First-principles data

crystal, space group, method, valley splitting Δv of the valence band edge at the r²SCAN level [meV]
Ga2SbP, "I-42d, no. 122", r2SCAN with spin-orbit coupling, 0.000
Be2SnGeP4, "I-4, no. 82", r2SCAN with spin-orbit coupling, 0.000
ZnTe, -, r2SCAN with spin-orbit coupling, 0.000
MgCd3Te4, "P-43m, no. 215", r2SCAN with spin-orbit coupling, 0.000
Mg3HgTe4, "P-43m, no. 215", r2SCAN with spin-orbit coupling, 0.000
CuGaTeSe, "I212121, no. 24", r2SCAN with spin-orbit coupling, 0.000